Computed values

formula, space group, case, theory, result
Heusler SnZrCo2, Fm-3m, "double counting: fixed, kelvin: 600", "PBEsol+DMFT at 600 K with a fixed double counting, paramagnetic", paramagnetic DMFT band gap 0.0 eV; mass renormalisation factor within DMFT 2.2; DMFT electronic specific heat coefficient per formula unit 28.7 mJ/(mol K²); largest long-lived local moment of the paramagnet along a single axis from dynamical mean-field theory 0.6 μB; maximum root-mean-square z component of the instantaneous local moment in DMFT 1.47 μB
FeBe3, I4/mmm, "double counting: fixed, kelvin: 600", "PBEsol+DMFT at 600 K with a fixed double counting, paramagnetic", paramagnetic DMFT band gap 0.0 eV; mass renormalisation factor within DMFT 2.5; DMFT electronic specific heat coefficient per formula unit 23.9 mJ/(mol K²); largest long-lived local moment of the paramagnet along a single axis from dynamical mean-field theory 0.7 μB; maximum root-mean-square z component of the instantaneous local moment in DMFT 1.65 μB
inverse Heusler NiFe2Si, -, "double counting: fixed, kelvin: 600", "PBEsol+DMFT at 600 K with a fixed double counting, paramagnetic", paramagnetic DMFT band gap 0.0 eV; largest long-lived local moment of the paramagnet along a single axis from dynamical mean-field theory 2.3 μB; maximum root-mean-square z component of the instantaneous local moment in DMFT 2.61 μB
FeK2RbO4, Fmm2, "double counting: following, kelvin: 1200", "PBEsol+DMFT at 1200 K, paramagnetic", paramagnetic DMFT band gap 0.4 eV; largest long-lived local moment of the paramagnet along a single axis from dynamical mean-field theory 2.7 μB; maximum root-mean-square z component of the instantaneous local moment in DMFT 2.96 μB